Simulation summary

When Sc$_{4}$In$_{2}$YGaN$_{8}$ (space group Immm) is calculated with LDA (remark: doubtful: it includes the strain energy of another functional's geometry), the energy of mixing from Sc2InYN4 and Sc2InGaN4 in the Cmmm structure is 15.84 meV/atom.